DFT results

| formula | space group | theory | remark | result |
|---|---|---|---|---|
| Bi4P4Te3S3 | P2/m | SevenNet-l3i5 (machine-learned potential) | doubtful: it relaxed to a cell whose proportions differ from the given one's by over 8% | shear modulus (Hill average) 8.40 GPa; Young's modulus (Hill average) 21.82 GPa; highest zone-centre vibration of the computed cell 480.0 cm⁻¹ |
| SnGeSSe | R3m | PET-OMat-S (machine-learned potential) | - | shear modulus (Hill average) 20.85 GPa; Young's modulus (Hill average) 51.91 GPa; elastic constant C11 75.69 GPa; elastic constant C12 21.53 GPa; elastic constant C13 23.80 GPa; elastic constant C33 35.55 GPa |
| cubic RbKPtCl6 | #216 | PET-OMat-S (machine-learned potential) | - | shear modulus (Hill average) 6.31 GPa; Young's modulus (Hill average) 15.91 GPa; highest zone-centre vibration of the computed cell 324.7 cm⁻¹; Poisson's ratio (Hill average) 0.262; longitudinal speed of sound in a polycrystal 2.390 km/s; transverse speed of sound in a polycrystal 1.358 km/s |
| CaMgCo4S8 | F-43m | PET-OMat-S (machine-learned potential) | - | shear modulus (Hill average) 30.35 GPa; Young's modulus (Hill average) 81.71 GPa; highest zone-centre vibration of the computed cell 432.3 cm⁻¹; energy of mixing from MgCo2S4 and CaCo2S4 in the Fd-3m structure 6.188 meV/atom; Poisson's ratio (Hill average) 0.346; longitudinal speed of sound in a polycrystal 5.872 km/s |